Computed values

Rb$_{2}$ReBr$_{4}$F$_{2}$ (C2/m, No. 12) | r²SCAN+rVV10 | splitting between the top valence band and the next same-spin band: 0.03 eV
Cs$_{2}$Na$_{2}$IrO$_{4}$ (C2/m, No. 12) | r²SCAN shifted to the HSE06 gap | refractive index extrapolated to infinite wavelength: 1.97 | high-frequency dielectric constant: 3.88 | refractive index n (λ = 589 nm): 2.08 | long-wavelength Δn: 0.132 | refractive-index anisotropy at 589 nm: 0.157 | direct-transition absorption onset at α = 1 × 10⁴ cm⁻¹: 2.25 eV
Ba$_{4}$Cu$_{11}$Te$_{8}$S$_{2}$ (Pm, No. 6) | r²SCAN | average volume per atom: 24 Å3/atom
tetragonal PdF$_{2}$ | r²SCAN | Néel point: 301 K | magnetic ordering temperature in the mean-field approximation: 419 K | paramagnetic Curie temperature θ$_{p}$: -589 K | energy width of the spin-wave spectrum: 125 meV | largest spin-wave velocity: 46 km/s | slowest spin-wave velocity v$_{sw}$: 22 km/s [measured: Néel temperature = 217 K (rutile)]
TlSrFe2Br8 (P1) | r²SCAN+U+rVV10 | N$_{V}$ (300 K): 6.9e+20 cm^-3 | splitting between the top valence band and the next same-spin band: 0.66 eV | absolute energy difference between the majority- and minority-spin VBMs: 0.58 eV
C$_{16}$H$_{30}$NiO$_{6}$ (P$\bar{1}$, No. 2) | r²SCAN+rVV10 | electron DOS effective mass: 8.0 m_0 | 300 K effective density of conduction-band states N$_{C}$: 5.7e+20 cm^-3 | energy separation to the next conduction band of the same spin: 0.02 eV | energy separation to the opposite-spin conduction band minimum: 0.02 eV | density of states effective mass of holes: 12 m_0 | N$_{V}$ (300 K): 1.1e+21 cm^-3
TiIrGe (Pnma, No. 62) | r²SCAN | real part of the dielectric constant at a wavelength of 633 nm: 6.2 | dielectric loss factor ε″ at 633 nm wavelength: 23
In₂UCl₄F₂ (C2/m) | r²SCAN+rVV10 | absolute value of the nuclear quadrupole coupling constant of chlorine: 8.86 MHz | highest-frequency Cl NQR line: 4.78 MHz | V$_{zz}$(F): 3.61 ×10²¹ V/m² | (V$_{xx}$ − V$_{yy}$)/V$_{zz}$ at the F site: 0.22
Y$_{2}$Au$_{4}$GaAl$_{3}$ (P$\bar{4}$m2, No. 115) | r²SCAN | ρλ product along the least favorable axis: 19.9 ×10⁻¹⁶ Ω m²
BaCuPaS$_{4}$ (P2$_{1}$/m, No. 11) | r²SCAN | average volume per atom: 23 Å3/atom
NiCl2·6H2O (C2/m) | r²SCAN+U+rVV10 | absolute value of the nuclear quadrupole coupling constant of chlorine: 12.6 MHz | highest-frequency Cl NQR line: 6.29 MHz
CsNiCuH$_{6}$ (P312, No. 149) | r²SCAN shifted to the HSE06 gap | calculated absorption onset relative to the band gap: 0.56 eV | direct-transition absorption onset at α = 10 × 10⁴ cm⁻¹: 2.12 eV | ideal solar cell efficiency η (thickness L = 0.5 μm, direct absorption): 14.2 %
Ba$_{2}$Fe$_{2}$OSe$_{2}$F$_{2}$ (I4/mmm, No. 139) | r²SCAN | hydrostatic pressure coefficient of the energy gap: -7.2 meV/GPa | calculated change in band gap per unit volumetric strain: 0.48 eV | calculated slope of the minimum direct gap vs. ln(V/V$_{0}$): 0.48 eV | d(log moment)/d(log volume): 0.09 | bulk modulus under hydrostatic loading: 66.7 GPa
InPSe₂S₂ (C2) | r²SCAN+rVV10 | convex hull distance ΔE$_{hull}$: 26 meV/atom | cohesive energy (E$_{coh}$): 3.37 eV per atom | density ρ: 3.93 g/cm^3
Rb$_{2}$PdRh$_{2}$S$_{4}$ (Fmmm, No. 69) | HSE | calculated bandgap energy: 1.2 eV
Y$_{2}$Zn$_{5}$Ga$_{3}$ (P$\bar{4}$m2, No. 115) | r²SCAN | Ga 4p PDOS per atom integrated over occupied states: 2.7 | centre of gravity of the occupied Ga 4p states with respect to the Fermi energy: -3.49 eV
Ti2GeC MAX phase (P63/mmc) | r²SCAN | avg. Bader charge (Ti): 1.54 e | avg. Bader charge (Ge): -1.03 e | avg. Bader charge (C): -2.04 e
CdPaCl$_{6}$ (R$\bar{3}$, No. 148) | r²SCAN+rVV10 | calculated minimum direct band gap: 1.05 eV | calculated band gap including spin-orbit coupling: 0.91 eV
CsPaOS₂ (P2₁/m) | r²SCAN+rVV10 shifted to the HSE06 gap | direct-transition absorption onset at α = 1 × 10⁴ cm⁻¹: 3.61 eV | calculated absorption onset relative to the band gap: 0.15 eV | direct-transition absorption onset at α = 10 × 10⁴ cm⁻¹: 3.70 eV | α$_{direct}$ at λ = 589 nm: 0.00 per μm | ideal solar cell efficiency η (thickness L = 0.5 μm, direct absorption): 0.9 %
MgRh$_{2}$P$_{2}$ (I4/mmm, No. 139) | r²SCAN | reflectivity at 450 nm: 43 % | reflectivity at 550 nm: 51 % | reflectivity at 633 nm: 47 % | reflectivity at 650 nm: 46 %
Hf5Cu3 (P4/mmm) | r²SCAN | ω$_{p}$: 3.29 eV | Fermi velocity v$_{F}$ (rms): 3.51 ×10⁵ m/s | ρλ: 17.4 ×10⁻¹⁶ Ω m² | minimum plasma frequency: 2.61 eV | maximum plasma energy ħω_p: 3.58 eV | ρ × λ (best axis): 14.2 ×10⁻¹⁶ Ω m²
YScTe (P4/nmm, No. 129) | r²SCAN+rVV10 | density of states at the Fermi level with spin-orbit coupling: 0.45 per eV per atom
Y$_{2}$AuGa (P2$_{1}$/m, No. 11) | r²SCAN | interband contribution to ε$_{2}$ at 3 eV: 6.1 | interband contribution to ε$_{2}$ at 5 eV: 8.6
FeMo$_{2}$Se$_{4}$ (P$\bar{1}$, No. 2) | r²SCAN | effective mass of electrons: 0.58 m_0